Computed values

With DD-r2SCANH, we obtain for Li₄CdN₂ (C2/m) a median photon energy of the optical transitions of 5.081 eV.